Calculated properties

We ran r2SCAN meta-GGA on FeMo₃S₄ (P1̄, triclinic) and found that its bulk modulus B0 is 95 GPa. We ran r2SCAN meta-GGA on Dy₂Cu₂In (P4/mbm, tetragonal) and found that its bulk modulus B0 is 80 GPa. When YCrSi₂ (Cmcm, orthorhombic) is calculated with r2SCAN meta-GGA, the bulk modulus B0 is 99 GPa. When V₄W₄Cr (I4/mmm, tetragonal) is calculated with r2SCAN meta-GGA, the bulk modulus B0 is 257 GPa. When La₅ScIn₆ (Immm, orthorhombic) is calculated with r2SCAN meta-GGA, the bulk modulus B0 is 53 GPa. When ScNiIrSn (F4̄3m, cubic) is calculated with r2SCAN meta-GGA, the bulk modulus B0 is 166 GPa. When Pd6Zn2Si (P-62m) is calculated with r2SCAN meta-GGA, the bulk modulus B0 is 163 GPa. When La2CuAu (Pmn21) is calculated with r2SCAN meta-GGA, the bulk modulus B0 is 63 GPa.